α-cristobalite SiO₂(101) surface with a single-silanol density of 4.9 nm⁻², reaction O-SbCl2* + Se(SiMe3)2 → O-SbCl(Se(SiMe3))* + SiMe3Cl (ligand swap with a co-reactant; following O-H* + SbCl3 → O-SbCl2* + HCl; the grafted Sb is bonded to one O of the surface), slab model with a 1.63 nm² lateral cell / HSE06-D3(BJ)//r²SCAN+rVV10 (remark: not checked against measurements) / precursor-state adsorption energy before reaction (negative = bound) -1.21 eV / ΔE_rxn from the separated reactants to the separated products -0.75 eV / reaction energy to the adsorbed product state, referenced to the separated reactants, before desorption -1.02 eV / desorption energy of the gaseous product 0.26 eV